Within r²SCAN on r²SCAN+rVV10 geometries, a substrate-free Hf0.5Zr0.5O2 film 5 cation layers thick, cut parallel to the (111) plane of the monoclinic P21/c crystal (Hf and Zr ordered in alternating planes, 2 × (O → NH) per face per 49 Å² surface cell) (remark: not checked against measurements) is found to have a surface energy (mean of both faces, relative to the crystal and free NH3 and H2O at 0 K) of 2.06 J m⁻², an energy above the monoclinic bulk (space group P21/c), with NH3 and H2O referenced to the free molecules at 0 K of 630.7 meV per cation and a surface functionalization energy per O replaced by NH (from the bare film, reactant NH3, byproduct H2O, negative if downhill) of 0.997 eV.
a free-standing (112) film of 8 cation layers cut from tetragonal (P42/nmc) ZrO2 (indexed on a 3.6 × 3.6 × 5.2 Å cell, with 1 × (3 O replaced by 2 N) on each face per 37 Å² cell) was studied in PBEsol on r²SCAN+rVV10 geometries (remark: not checked against measurements; it may have no barrier to the lower form; only metastable), where its surface energy (mean of both faces, relative to the crystal and free NH3 and H2O at 0 K) equals 3.25 J m⁻², its energy above the monoclinic bulk (space group P21/c), with NH3 and H2O referenced to the free molecules at 0 K equals 1015.1 meV per cation, its E_sub per 2 N replacing 3 O (bare film reference, NH3 source, H2O by-product, negative if favorable) equals 3.821 eV and its absolute vacuum-level difference between the two surfaces equals 0.15 eV.
a slab model of the tetragonal HfO2 (101) surface (P42/nmc, free-standing, 2 cation layers) (indexed with a = 3.6 Å, b = 3.6 Å, c = 5.2 Å, no adsorbates) was studied in PBEsol on r²SCAN+rVV10 geometries (remark: not checked against measurements), where its surface energy (mean of both faces) equals 1.18 J m⁻², its E_rel (reference: bulk monoclinic P21/c) equals 956.5 meV per cation, its bulk energy difference ΔE, parent phase minus monoclinic (P21/c) phase equals 134.8 meV per cation and its absolute vacuum-level difference between the two surfaces equals 0.00 eV.
Within RPBE//rev-vdW-DF2, PtSi (102) in No. 62 (outer planes as cut: Pt/Si/Pt/Pt at depths of 0.0/0.1/0.7/1.3 Å, axes: 5.7 × 3.6 × 6.0 Å) (remark: not checked against measurements) is found to have a surface energy (at mid-range chemical potentials) of 1.76 J m⁻².
IrSi (001) in No. 62 (outer planes as cut: Si/Si/Ir/Ir at depths of 0.0/0.8/1.7/2.3 Å, axes: 5.6 × 3.3 × 6.3 Å) was studied in r²SCAN+rVV10//rev-vdW-DF2 (remark: not checked against measurements), where its surface energy (at mid-range chemical potentials) equals 2.82 J m⁻².
Within PBEsol on r²SCAN+rVV10 geometries, a freestanding (110)-oriented film of SnO2 in the α-PbO2 structure (Pbcn, 3 cation layers thick) (indexed with a = 4.7 Å, b = 5.7 Å, c = 5.2 Å, no adsorbates) (remark: not checked against measurements) is found to have a surface energy (mean of both faces) of 1.34 J m⁻², a relative energy with respect to the bulk rutile phase (P42/mnm) of 583.8 meV per cation, a ΔE_bulk of the parent crystal vs. rutile (P42/mnm) of 42.4 meV per cation and an absolute vacuum-level difference between the two surfaces of 0.00 eV.
Within r²SCAN+rVV10//rev-vdW-DF2, NiSi2 (100) in No. 225 (outer planes as cut: Si2/Ni/Si2/Ni at depths of 0.0/1.4/2.7/4.1 Å) (remark: not checked against measurements) is found to have a surface energy (at mid-range chemical potentials) of 1.88 J m⁻².
a freestanding (100)-oriented film of TiO2 in the α-PbO2 structure (Pbcn, 5 cation layers thick) (indexed with a = 4.5 Å, b = 5.5 Å, c = 4.9 Å, no adsorbates) was studied in HSE06 on r²SCAN+rVV10 geometries (remark: not checked against measurements), where its surface energy (mean of both faces) equals 1.29 J m⁻² and its absolute vacuum-level difference between the two surfaces equals 0.00 eV.
Within RPBE//rev-vdW-DF2, ZrSi2 (130) in No. 63 (outer planes as cut: Zr/Si/Si/Zr at depths of 0.0/0.1/1.0/1.1 Å, axes: 3.7 × 14.8 × 3.7 Å) (remark: not checked against measurements) is found to have a surface energy (at mid-range chemical potentials) of 1.62 J m⁻².
Within RPBE on rescaled PBEsol geometries, CoSi2 (221) (fluorite-type, no reconstruction, stepped surface with (111) terraces ending in a full Si-Co-Si layer, edge termination ranked second in stability by PBEsol at the midpoint of the chemical potential range, minimum coordination number 4 (on Si), 1 extra Si atom per period with respect to the crystal and its terraces) (remark: not checked against measurements) is found to have a surface energy (chemical potentials midway between the pure elements' limits) of 1.68 J m⁻².
Within r²SCAN+rVV10, a free-standing α-Al2O3(10-10) thin film (corundum, R-3c, 6 cation layers) (indexed with a = 4.8 Å, b = 4.8 Å, c = 13.0 Å, no adsorbates) (remark: not checked against measurements) is found to have a surface energy (mean of both faces) of 2.64 J m⁻², an energy relative to the bulk α (corundum, R-3c) phase of 844.0 meV per cation and an absolute vacuum-level difference between the two surfaces of 0.00 eV.
Within RPBE//rev-vdW-DF2, CoSi (210) in No. 198 (outer planes as cut: Co/Si/Si/Co at depths of 0.0/0.1/0.2/0.3 Å) (remark: not checked against measurements) is found to have a surface energy of 2.47 J m⁻².
Within r²SCAN on r²SCAN+rVV10 geometries, a freestanding MgO thin film with (100) surfaces and 8 cation layers derived from the Fm-3m rocksalt structure (1 added O per 35 Å² on each face, bound as peroxide, 2×2 supercell) (remark: not checked against measurements) is found to have a surface energy (mean of both faces, relative to the crystal and free O2 at 0 K) of 1.47 J m⁻², an energy relative to the bulk rock salt (Fm-3m) phase and free O2 at 0 K of 201.0 meV per cation, a surface peroxide formation energy E_f per extra O atom (bare slab reference, O2 reservoir, negative if favorable) of 0.816 eV and an absolute vacuum-level difference between the two surfaces of 0.00 eV.
Within LDA on r²SCAN+rVV10 geometries, a free-standing (0001) film of 9 cation layers cut from layered hexagonal (P63/mmc) AlN (indexed with a = 3.3 Å, b = 3.3 Å, c = 4.1 Å, no adsorbates) (remark: not checked against measurements) is found to have a surface energy (mean of both faces) of 1.11 J m⁻², an excess energy over wurtzite bulk (P63mc) of 322.4 meV per cation, an energy of the crystal that it was cut from relative to the bulk wurtzite (P63mc) phase of 177.8 meV per cation and an absolute vacuum-level difference between the two surfaces of 0.00 eV.
Within r²SCAN+rVV10 on rescaled PBEsol geometries, Co (11-26) in No. 194 (unreconstructed (0001) vicinal) (remark: not checked against measurements) is found to have a surface energy of 2.96 J m⁻². As measured, Co (Fm-3m) has a mean surface energy of 1.95 J/m² (solid-vapour, near melting point).
Within LDA on rescaled PBEsol geometries, the (322) surface of Mo in Im-3m (unreconstructed, vicinal to (211)) (remark: not checked against measurements) is found to have a surface energy of 3.49 J m⁻². In experiments on Mo (Im-3m), the mean surface energy is 1.96 J/m² (solid-vapor, at the melting point).
Within r²SCAN+rVV10//rev-vdW-DF2, CuAl (201) in No. 12 (outer planes as cut: Cu2/Cu/AlCu/Al at depths of 0.0/0.1/0.7/0.8 Å, axes: 12.1 × 4.1 × 6.9 Å) (remark: not checked against measurements) is found to have a surface energy (at mid-range chemical potentials) of 2.28 J m⁻².
PdAl (201) in No. 198 (outer planes as cut: Pd/Pd/Pd/Pd at depths of 0.0/0.2/0.6/0.8 Å) was studied in RPBE//rev-vdW-DF2 (remark: not checked against measurements), where its surface energy (at mid-range chemical potentials) equals 1.64 J m⁻².
a free-standing (110) film of 11 cation layers cut from zinc blende (F-43m) ZnO (indexed with a = 4.5 Å, b = 4.5 Å, c = 4.5 Å, no adsorbates) was studied in one-shot HSE06 on r²SCAN+rVV10 orbitals and geometries (remark: not checked against measurements), where its surface energy (mean of both faces) equals 1.03 J m⁻², its excess energy over wurtzite bulk (P63mc) equals 193.2 meV per cation and its energy of the crystal that it was cut from relative to the bulk wurtzite (P63mc) phase equals 22.6 meV per cation.
The (310) surface of CuAl2 in I4/mcm (outer planes as cut: Al/Al/Al/Al at depths of 0.0/0.1/1.3/1.4 Å, axes: 6.0 × 6.0 × 4.9 Å) was studied in RPBE//rev-vdW-DF2 (remark: not checked against measurements), where its surface energy (at mid-range chemical potentials) equals 1.05 J m⁻².
Within r²SCAN+rVV10//rev-vdW-DF2, Ni2Al3 (10-11) in No. 164 (outer planes as cut: Al/Al2/Ni/Ni at depths of 0.0/0.1/1.4/1.5 Å, axes: 4.0 × 4.0 × 4.9 Å) (remark: not checked against measurements) is found to have a surface energy (at mid-range chemical potentials) of 1.69 J m⁻².
a free-standing (110) film of 8 cation layers cut from zinc blende (F-43m) GaN (indexed with a = 4.5 Å, b = 4.5 Å, c = 4.5 Å, no adsorbates) was studied in PBEsol on r²SCAN+rVV10 geometries (remark: not checked against measurements), where its surface energy (mean of both faces) equals 1.94 J m⁻², its excess energy over wurtzite bulk (P63mc) equals 444.8 meV per cation, its energy of the crystal that it was cut from relative to the bulk wurtzite (P63mc) phase equals 11.9 meV per cation and its absolute vacuum-level difference between the two surfaces equals 0.00 eV.